Simulation summary

Compound; Symmetry; Case; Functional; Result
Cu2CdSiSe4; Pmn21; Te substituting for Cu, 1 in 8; HSE; substitution energy E_sub 2.65 eV
NaPoSe₂; I4₁/amd; -; HSE; DOS near E_F (about ±0.2 eV) 0.190 states/eV per atom